Calculated properties

| Crystal | System | Functional | Isotropic hyperfine parameter a for ¹¹B [MHz] | ¹¹B anisotropic hyperfine constant b (A∥ = a + 2b) [MHz] | Boron-11 quadrupole coupling constant (QCC) [MHz] | Integrated spin magnetization in the atom's Voronoi volume [electrons] |
|---|---|---|---|---|---|---|
| c-BN | C atom occupying a B lattice site paired with a vacant B site, charge 0, spin 1, about Cs symmetry, nucleus: B with 4 N at 1.51 to 1.58 Å, 3.04 Å from the atom with the most spin, mean of 2 alike | PBEsol on HSE06 geometries | -6.07 | 1.03 | -0.50 | -0.002 |